Computed values

According to DFT (r2SCAN), orthorhombic HLuO2 [No. 31] has a volume of 10.9 Å³ per atom.

According to DFT (r2SCAN), hexagonal InPdY [No. 189] has a volume of 21.8 Å³ per atom.

According to hybrid DFT (HSE06), RbBeP [Pnma] has a computed least direct gap of 2.85 eV.

At the r²SCAN+rVV10 level, tetragonal As3Cd4K [No. 123] shows a shear modulus of 10 GPa and a Young's modulus of 27 GPa.

At the DFT (r2SCAN) level, Li3Tc3Ir4Pd2 [P-6m2] shows a net moment of 0.00 μB per atom.

At the DFT (r2SCAN) level, LiN3 [C2/m] shows a computed band gap of 4.17 eV.

At the r²SCAN+U level, GaVMoF6 [R3m] shows a density of 3.88 g/cm³.

At the DFT (r2SCAN) level, chalcopyrite GaLiSe2 shows an electronic permittivity by r2SCAN of 5.42.